Simulation summary

TASK predicts that C on Si's site with added H near the interface of pseudomorphic Si0.75Ge0.25 on Si(001) (3.4 Å from interface 1 on the Si side) (remark: one site in one model; shallow levels aren't counted) has a charge state with minimum formation energy at the Si0.75Ge0.25 VBM of 0.00 e and a stable charge state for the Fermi level at the Si0.75Ge0.25 conduction band minimum of -1 e.
r2SCAN predicts that a V_Ge center in the near-interface region of SiO2-on-Si0.75Ge0.25(001) with Si0.75Ge0.25 strained in plane to Si (4.7 Å deep in Si0.75Ge0.25 from interface 2, site coordinated by 1 Ge and 3 Si) (remark: one site in one model; shallow levels aren't counted; a nearby site is lower; a lower state of another sort isn't counted; the defect moves or rebonds away from this site) has a charge state with minimum formation energy at the Si0.75Ge0.25 VBM of 0.00 e and a stable charge state for the Fermi level at the Si0.75Ge0.25 conduction band minimum of -1 e.